Computed values

| Compound | Symmetry | System | Functional | Remark | Result |
|---|---|---|---|---|---|
| intermetallic ScPt2Sn | P4/mmm | - | HSE | - | density of states within about 0.2 eV of the Fermi level 0.344 states/eV per atom; mean Fermi velocity 7.618 10⁵ m/s; elastic constant C11 213.5 GPa; elastic constant C12 101.7 GPa; elastic constant C13 142.6 GPa; elastic constant C33 208.9 GPa |
| MoV2S6 (molybdenum vanadium sulfide) | R-3 | - | rVV10 | - | density of states within about 0.2 eV of the Fermi level 0.636 states/eV per atom |
| Ti2SiGe | P2/m | - | N12 | - | density of states within about 0.2 eV of the Fermi level 0.606 states/eV per atom |
| Mo2IrSi3 (molybdenum iridium silicide) | P4/mmm | +3% biaxial (110) strain at constant perpendicular cell length | GGA-PBEsol | - | density of states within about 0.2 eV of the Fermi level 0.676 states/eV per atom; energy relative to the unstrained cell 37.54 meV/atom; mean in-plane stress, positive in tension 13.73 GPa |
| ZrAlN2 (zirconium aluminum nitride) | I4_1/amd | with the lattice vectors of NbAlN2 | r²SCAN+rVV10 | - | density of states within about 0.2 eV of the Fermi level 0.199 states/eV per atom |
| α-Ta2C | P-3m1 | +1.6% biaxial strain in the (11-20) plane | SCAN+rVV10 | - | density of states within about 0.2 eV of the Fermi level 0.227 states/eV per atom; energy relative to the unstrained cell 11.66 meV/atom; mean in-plane stress, positive in tension 8.420 GPa |
| intermetallic V4Cr | I4/m | - | r²SCAN | - | density of states within about 0.2 eV of the Fermi level 1.345 states/eV per atom; shear modulus (Hill average) 33.15 GPa; Young's modulus (Hill average) 94.41 GPa; elastic constant C11 277.4 GPa; elastic constant C12 186.3 GPa; elastic constant C13 153.1 GPa |
| Nb3Ru | P4/mmm | - | OFR2 | - | density of states within about 0.2 eV of the Fermi level 0.661 states/eV per atom; mean Fermi velocity 4.548 10⁵ m/s |
| LuNi | Pm-3m | - | r²SCAN | - | density of states within about 0.2 eV of the Fermi level 0.586 states/eV per atom; mean Fermi velocity 7.121 10⁵ m/s; Drude plasma energy (mean over directions) 6.635 eV; resistivity times mean free path, ρλ (mean over directions) 7.782 10⁻¹⁶ Ω m² |
| FeNi2Te4 (iron nickel telluride) | C2/m | - | WC | - | density of states within about 0.2 eV of the Fermi level 0.853 states/eV per atom |
| intermetallic CuNi4Al5 | P4/mmm | - | OFR2 | - | density of states within about 0.2 eV of the Fermi level 0.382 states/eV per atom |
| In5N4P | R3m | -2.25% uniaxial strain along [0001], other dimensions held | r²SCAN+D4 | - | density of states within about 0.2 eV of the Fermi level 0.065 states/eV per atom; energy relative to the unstrained cell 6.172 meV/atom; uniaxial stress, positive in tension -5.107 GPa |
| Ti3InN (titanium indium nitride) | Cmmm | - | HSE | - | density of states within about 0.2 eV of the Fermi level 0.540 states/eV per atom |
| La2CuSiAl6 | P4mm | - | WC | doubtful | density of states within about 0.2 eV of the Fermi level 0.504 states/eV per atom |
| CaAg2Zn2 | I4/mmm | - | r²SCAN | - | density of states within about 0.2 eV of the Fermi level 0.411 states/eV per atom; shear modulus (Hill average) 18.97 GPa; Young's modulus (Hill average) 51.84 GPa; elastic constant C11 74.74 GPa; elastic constant C12 52.50 GPa; elastic constant C13 61.06 GPa |
| intermetallic Mn4Pd3Ni | P4/mmm | - | GGA-PBEsol | - | density of states within about 0.2 eV of the Fermi level 0.476 states/eV per atom; spin polarisation near the Fermi level -36.53 %; largest spin moment on one atom 3.943 μB |
| TaGeSi | C2/c | - | r²SCAN | - | density of states within about 0.2 eV of the Fermi level 0.264 states/eV per atom; Drude plasma energy (mean over directions) 3.879 eV; resistivity times mean free path, ρλ (mean over directions) 20.83 10⁻¹⁶ Ω m² |
| Y3Si2 (yttrium silicide) | P4/mbm | with the lattice vectors of Sc3Si2 | r²SCAN | - | density of states within about 0.2 eV of the Fermi level 0.728 states/eV per atom |
| Au2In | Cmc21 | - | HISS | doubtful: it relaxed to a cell whose proportions differ from the given one's by over 8% | density of states within about 0.2 eV of the Fermi level 0.207 states/eV per atom |
| TiRh2Al3 | P4/mmm | +1.5% biaxial strain in the (001) plane | GGA-PBEsol | - | density of states within about 0.2 eV of the Fermi level 0.402 states/eV per atom; energy relative to the unstrained cell 4.441 meV/atom; mean in-plane stress, positive in tension 3.428 GPa |
| Zr2MoAu | Fm-3m | +3% biaxial strain in the (001) plane, other dimensions held | GGA-PBEsol | - | density of states within about 0.2 eV of the Fermi level 0.822 states/eV per atom; mean Fermi velocity 3.881 10⁵ m/s; energy relative to the unstrained cell 34.03 meV/atom; mean in-plane stress, positive in tension 9.147 GPa |
| K2SnNbO6 | Fm-3m | - | r²SCAN | - | density of states within about 0.2 eV of the Fermi level 0.503 states/eV per atom; shear modulus (Hill average) 94.86 GPa; Young's modulus (Hill average) 238.7 GPa; elastic constant C11 337.6 GPa; elastic constant C12 78.06 GPa; elastic constant C44 76.76 GPa |
| ScGaSeTe2 | R-3m | - | rVV10 | - | density of states within about 0.2 eV of the Fermi level 0.503 states/eV per atom |
| GaIn3As4 (gallium indium arsenide) | P2/m | under 6 GPa | r²SCAN-L | - | density of states within about 0.2 eV of the Fermi level 0.349 states/eV per atom |